DFT results

The reaction Ga(SCH3)3* + 3 H* (on O) → Ga vacancy holding 3 H + Ga(SCH3)3(g) at a top Ga atom (originally bonded to 3 O) on bare β-Ga2O3(010) (1.37 nm² cell) was studied in HSE06-D3(BJ)//r²SCAN+rVV10 (remark: not checked against measurements; a state may be metastable; the surface is metastable, as it has a lower form), where its energy change on desorption of the etch product equals 4.36 eV.
Within ωB97M-V//r²SCAN+rVV10, the reaction AlBr2* + F* → Al vacancy + AlFBr2(g) at a top Al atom (originally bonded to 5 F) on (112̄0) facet of α-AlF₃ (surface unit cell of 1.39 nm²) (remark: not checked against measurements; a state may be metastable) is found to have an energy change on desorption of the etch product of 3.50 eV.
Within ωB97M-V//r²SCAN+rVV10, the reaction Ca(PMe3)* + 2 F* → Ca vacancy + CaF2(PMe3)(g) at a top Ca atom (originally bonded to 7 F) on CaF2(111) (1.52 nm² cell) (remark: not checked against measurements) is found to have an energy change on desorption of the etch product of 6.40 eV.
Within ωB97M-V//r²SCAN+rVV10, the reaction Zr(CH3COO)* + 3 F* → Zr vacancy + ZrF3(CH3COO)(g) at a top Zr atom (originally bonded to 6 F; already out on the surface, 6.4 Å from its lattice site) on F-terminated m-ZrO₂(1̄11) (18.0 F nm⁻²) (for a reconstructed variant of the surface, lateral cell area 1.33 nm²) (remark: not checked against measurements; the surface has many rebuilt forms, and lower ones may exist; the surface is metastable, as it has a lower form) is found to have an energy change on desorption of the etch product of 3.27 eV.